monoclinic Ti₂AsPSe₈ (space group C2/m, monoclinic), -2.4% isotropic strain within the (001) plane | DFT-LDA | N(E) within ~0.4 eV of EF 0.385 states/eV per atom
VSn2 (space group Fddd) | HSEsol | N(E) within ~0.4 eV of EF 0.474 states/eV per atom
ZrNb3Pt8 (space group Immm) | vdW-DF | N(E) within ~0.4 eV of EF 0.435 states/eV per atom
rhombohedral Mo₆Ru₇ (space group R3̄m, rhombohedral) | r2SCAN+rVV10 | N(E) within ~0.4 eV of EF 1.017 states/eV per atom